We ran r2SCAN on VRuIr2 (P4/mmm, #123) and found that its unscreened plasma energy of the conduction electrons is 6.27 eV, its minimum unscreened plasma energy over polarizations is 6.17 eV, its solar absorptivity of the opaque material is 30 %, its visible transmittance T_vis at a film thickness of 10 nm is 7 %, its width of the hyperbolic region is 0.00 eV and its interband ε2 averaged over 800–2500 nm is 62.

When YPd2Sb2 (P4/nmm, #129) is calculated with r2SCAN, the unscreened plasma energy of the conduction electrons is 3.15 eV, the minimum unscreened plasma energy over polarizations is 2.94 eV, the energy of the lowest-lying plasmon is 14.48 eV, the plasmonic figure of merit −ε′/ε″ at 633 nm is 0.03, the solar absorptivity of the opaque material is 45 % and the visible transmittance T_vis at a film thickness of 10 nm is 26 %.

We ran r2SCAN on BaCuAl (P213, #198) and found that its unscreened plasma energy of the conduction electrons is 1.58 eV, its energy of the lowest-lying plasmon is 10.03 eV, its plasmonic figure of merit −ε′/ε″ at 633 nm is 0.29, its solar absorptivity of the opaque material is 42 %, its visible transmittance T_vis at a film thickness of 10 nm is 26 % and its interband ε2 averaged over 800–2500 nm is 33.

We ran r2SCAN on Nb4Ni2N (Fd-3m, #227) and found that its unscreened plasma energy of the conduction electrons is 2.03 eV, its energy of the lowest-lying plasmon is 19.52 eV, its solar absorptivity of the opaque material is 41 %, its visible transmittance T_vis at a film thickness of 10 nm is 18 % and its interband ε2 averaged over 800–2500 nm is 48.

We ran r2SCAN on ScZr3Al2 (Pnma) and found that its unscreened plasma energy of the conduction electrons is 2.10 eV, its minimum unscreened plasma energy over polarizations is 1.45 eV, its energy of the lowest-lying plasmon is 15.49 eV, its plasmonic figure of merit −ε′/ε″ at 633 nm is 0.07, its solar absorptivity of the opaque material is 41 % and its visible transmittance T_vis at a film thickness of 10 nm is 21 %.

When SrAuAl2 (Cmcm) is calculated with r2SCAN, the unscreened plasma energy of the conduction electrons is 4.29 eV, the minimum unscreened plasma energy over polarizations is 3.76 eV, the energy of the lowest-lying plasmon is 10.98 eV, the plasmonic figure of merit −ε′/ε″ at 633 nm is 0.05, the solar absorptivity of the opaque material is 44 % and the visible transmittance T_vis at a film thickness of 10 nm is 31 %.

When Fe2ZnGa (P4/mmm) is calculated with r2SCAN, the unscreened plasma energy of the conduction electrons is 4.24 eV, the minimum unscreened plasma energy over polarizations is 4.09 eV, the energy of the lowest-lying plasmon is 16.38 eV, the solar absorptivity of the opaque material is 46 %, the visible transmittance T_vis at a film thickness of 10 nm is 24 % and the width of the hyperbolic region is 0.00 eV.

When Sc3Rh5 (Cmmm, #65) is calculated with r2SCAN, the unscreened plasma energy of the conduction electrons is 4.31 eV, the minimum unscreened plasma energy over polarizations is 3.90 eV, the energy of the lowest-lying plasmon is 10.18 eV, the plasmonic figure of merit −ε′/ε″ at 633 nm is 0.08, the solar absorptivity of the opaque material is 39 % and the visible transmittance T_vis at a film thickness of 10 nm is 26 %.

We ran r2SCAN on SrMgZnAl2 (Imm2, #44) and found that its unscreened plasma energy of the conduction electrons is 5.13 eV, its minimum unscreened plasma energy over polarizations is 4.87 eV, its energy of the lowest-lying plasmon is 11.92 eV, its plasmonic figure of merit −ε′/ε″ at 633 nm is 0.01, its solar absorptivity of the opaque material is 40 % and its visible transmittance T_vis at a film thickness of 10 nm is 20 %.

When Y4AuGe8 (Pmm2, #25) is calculated with r2SCAN, the unscreened plasma energy of the conduction electrons is 4.03 eV, the minimum unscreened plasma energy over polarizations is 1.33 eV, the energy of the lowest-lying plasmon is 15.32 eV, the plasmonic figure of merit −ε′/ε″ at 633 nm is 0.09, the solar absorptivity of the opaque material is 41 % and the visible transmittance T_vis at a film thickness of 10 nm is 23 %.

When Sc6Pd5Ag (Immm, #71) is calculated with r2SCAN, the unscreened plasma energy of the conduction electrons is 5.89 eV, the minimum unscreened plasma energy over polarizations is 5.59 eV, the energy of the lowest-lying plasmon is 10.71 eV, the plasmonic figure of merit −ε′/ε″ at 633 nm is 0.91, the solar absorptivity of the opaque material is 38 % and the visible transmittance T_vis at a film thickness of 10 nm is 61 %.

We ran r2SCAN on Mg2Ir6B (Fm-3m, #225) and found that its unscreened plasma energy of the conduction electrons is 4.61 eV, its energy of the lowest-lying plasmon is 17.11 eV, its plasmonic figure of merit −ε′/ε″ at 633 nm is 0.33, its solar absorptivity of the opaque material is 33 %, its visible transmittance T_vis at a film thickness of 10 nm is 21 % and its interband ε2 averaged over 800–2500 nm is 57.

When Zr6CoGe2 (P-62m, #189) is calculated with r2SCAN, the unscreened plasma energy of the conduction electrons is 3.20 eV, the minimum unscreened plasma energy over polarizations is 2.46 eV, the energy of the lowest-lying plasmon is 17.27 eV, the plasmonic figure of merit −ε′/ε″ at 633 nm is 0.05, the solar absorptivity of the opaque material is 42 % and the visible transmittance T_vis at a film thickness of 10 nm is 24 %.

When BaAu4 (C2/m, #12) is calculated with r2SCAN, the unscreened plasma energy of the conduction electrons is 4.08 eV, the minimum unscreened plasma energy over polarizations is 2.98 eV, the plasmonic figure of merit −ε′/ε″ at 633 nm is 0.05, the solar absorptivity of the opaque material is 44 %, the visible transmittance T_vis at a film thickness of 10 nm is 32 % and the width of the hyperbolic region is 0.00 eV.

When NbV3Cr4 (P4/mmm) is calculated with r2SCAN, the unscreened plasma energy of the conduction electrons is 5.66 eV, the minimum unscreened plasma energy over polarizations is 5.57 eV, the energy of the lowest-lying plasmon is 10.46 eV, the solar absorptivity of the opaque material is 42 %, the visible transmittance T_vis at a film thickness of 10 nm is 14 % and the width of the hyperbolic region is 0.00 eV.

We ran r2SCAN on Ba3Au2In7 (R-3m) and found that its unscreened plasma energy of the conduction electrons is 4.45 eV, its minimum unscreened plasma energy over polarizations is 4.13 eV, its energy of the lowest-lying plasmon is 10.14 eV, its plasmonic figure of merit −ε′/ε″ at 633 nm is 0.54, its solar absorptivity of the opaque material is 33 % and its visible transmittance T_vis at a film thickness of 10 nm is 27 %.